Computed values

Crystal & Symmetry & System & Theory & Remark & Result \\
\hline
ordered Zn0.5Hg0.5Se & Cm & [001] axis strained uniaxially by +1% & MACE-MPA-0 (machine-learned potential) & - & E_strain 0.399 meV/atom; axial stress under uniaxial loading (tensile positive) 0.474 GPa \\
TiRuNiAl & F-43m & - & optB88-vdW & - & K0 189 GPa \\
HfZrSi2As2 & P4mm & - & LAK & - & heat of formation -0.64 eV/atom \\
Mn-Fe-In compound Mn2FeIn & P4/mmm & - & HSE06 & doubtful: this method may have relaxed the cell to another structure than the given one & magnetization M 2.78 μB per atom \\
Mo2WN6 (molybdenum tungsten nitride) & C222 & - & HSE06 & doubtful: it includes the strain energy of another functional's geometry & mixing enthalpy with respect to P6422 WN2 and P6422 MoN2 2.757 meV/atom \\
HIrS2 & R3m & - & GGA-PBEsol & - & heat of formation -0.36 eV/atom \\
Fe-Al compound Fe4Al3 & I4/mmm & [001] axis strained uniaxially by +3% & r²SCAN & - & average lateral strain -1.000 % \\
NaLiAl2Te4 (sodium lithium aluminum telluride) & I-4 & - & HSE06 & - & calculated bandgap 3.29 eV \\